clean Ru(0001) surface, reaction Hf(NO3)4 → HfN4O12* (with its ring open) at a full inhibitor layer of aniline (bound by aniline → C6H6N* + ½ H2; 1.9 per nm²), less one molecule per cell,, surface cell area 1.57 nm² by r2SCAN+rVV10 (remark: not checked against measurements; other bonds change too) => reaction energy before product desorption, relative to the separated reactants -7.53 eV